Calculated properties

At the MACE-MPA-0 (machine-learned potential) level, a neutral Se vacancy in Ge3SSeTe [P3m1] (24-atom cell, from the pure elements) shows a defect formation enthalpy ΔH_f of 1.62 eV. According to PBE+D3(BJ), NbSnSeS3 [Pm] has an average layer-to-layer distance of 5.681 Å. According to DFT (LDA), MoWCr2Si8 [P-1] has a N(E) within ~0.4 eV of E_F of 0.176 states/eV per atom. According to DFT-PBE, a (1 1 0)-oriented In3AsP2 surface [P4mm] (11.3 Å thick layer) has a mean NN distance of 2.597 Å, a distance between the top and bottom atomic planes of the slab of 9.111 Å and a minimum interatomic distance of 2.329 Å.